Computed values

[r²SCAN+rVV10] TlNbSe₃ (Cmc2₁, no. 36): magnetization M = 0.0 Bohr magnetons per atom
[PBEsol] Fe₂B₅C₇ (Amm2, no. 38): magnetization M = 0.0 Bohr magnetons per atom
[r²SCAN+U] La₂NpO₄S (R3̄m, no. 166) (remark: the magnetic order is undecided): magnetization M = 0.4 Bohr magnetons per atom
[r2SCAN] half-Heusler ThNiSn: magnetization M = 0.0 Bohr magnetons per atom
[r2SCAN] LiBeSb (F4̄3m, no. 216): magnetization M = 0.0 Bohr magnetons per atom
[r²SCANh] La₂Bi₂Ti₃O₁₂ (Aea2, no. 41): magnetization M = 0.0 Bohr magnetons per atom
[PBEsol] LiNbGa₂ (P4/mmm, no. 123): magnetization M = 0.0 Bohr magnetons per atom
[r2SCAN] Tl₂La₂Ag₄ThTe₈ (C2/m, no. 12): magnetization M = 0.0 Bohr magnetons per atom
[r²SCAN+rVV10] Na₂CdSnS₄ (Pmn2₁, no. 31): magnetization M = 0.0 Bohr magnetons per atom
[r²SCANh] M'-type yttrium tantalate: magnetization M = 0.0 Bohr magnetons per atom
[HSE06] LiGaWMo2O8 (Cmc21): magnetization M = 0.0 Bohr magnetons per atom
[r2SCAN] InZr₄N₃ (P6₃/mmc, no. 194): magnetization M = 0.0 Bohr magnetons per atom